DFT results

| Compound | Space group | System | Functional | Remark | Result |
|---|---|---|---|---|---|
| triclinic Pb3CdSn2S6 | P-1, triclinic | neutral antisite Sn on the Pb sublattice (SnPb) (site 1 of 2), 36-atom cell | HSE06 | - | theoretical maximum gap around the Fermi energy 0.702 eV; theoretical highest occupied to lowest unoccupied eigenvalue gap 0.702 eV |
| tetragonal Y2CuGa (110) | P4/mmm, tetragonal | 7.3 Å film | LDA | - | near-Fermi-level density of states (DOS, window half-width ≈ 0.2 eV) 0.848 states/eV per atom |
| Ru3NiCu3 | Fmm2 | - | N12 | - | near-Fermi-level density of states (DOS, window half-width ≈ 0.4 eV) 0.993 states/eV per atom |
| orthorhombic PbCd3SSe3 | Pmm2, orthorhombic | substitutional Sb on the Pb site (SbPb), 1 in 4 | PBEsol | - | M_tot per cell 1 Bohr magnetons; maximum site-projected spin moment 0.284 Bohr magnetons |
| Mg2Zn4S3Se3 | Pm | - | optB88-vdW | - | theoretical maximum gap around the Fermi energy 1.971 eV; theoretical highest occupied to lowest unoccupied eigenvalue gap 1.971 eV |
| CuBiMo2O8 | P1 | - | HSE06 | - | theoretical maximum gap around the Fermi energy 2.180 eV; theoretical highest occupied to lowest unoccupied eigenvalue gap 2.180 eV |
| B1 PbS | - | substitutional Ir on the Pb site (IrPb), 6.25% Ir | r2SCAN+rVV10 | doubtful | M_tot per cell 1 Bohr magnetons; maximum site-projected spin moment 0.273 Bohr magnetons |
| tetragonal CaRhIrSn2 | P4/nmm, tetragonal | - | vdW-DF3-opt1 | - | theoretical band gap Eg 0.00 eV |
| ZrAu2 | - | (110) film, about 10 Å thick, with Cd for the outermost Au | vdW-DF-cx | - | work function Φ 4.24 eV |
| GeI2 | R-3m | sheet, 3 layers | r2SCAN | - | E_vac − E_CBM 3.63 eV |
| tetragonal LiNbWO6 (100) | P-421m, tetragonal | 7.0 Å film | PBEsol | - | ionization energy 7.70 eV |
| orthorhombic CsZnAgS2 | Cmme, orthorhombic | - | HSE06 | - | calculated density 4.495 g/cm³; mean nearest-neighbour distance 2.619 Å; unit-cell edge length a 6.088 Å; b-axis lattice constant 13.93 Å; lattice parameter c 6.452 Å; avg. distance from Zn to its 4 NNs 2.389 Å |
| tetragonal CaPtCuGa2 | P4/nmm, tetragonal | - | PBEsol | without LO-TO splitting | maximum zone-center phonon frequency (no LO-TO splitting) 226 cm^-1 |
| ZrTaSe4 | P-3m1 | Br substituting for Se (next to 3 Ta), 1 in 16 | vdW-DF3-opt1 | - | near-Fermi-level density of states (DOS, window half-width ≈ 0.4 eV) 0.373 states/eV per atom |
| Hf6B3N2 | C2/m | - | r2SCAN | - | near-Fermi-level density of states (DOS, window half-width ≈ 0.4 eV) 0.319 states/eV per atom |
| orthorhombic SrMgGe3 | Cmcm, orthorhombic | - | PBEsol | - | atomic volume 22.9 Å^3/atom |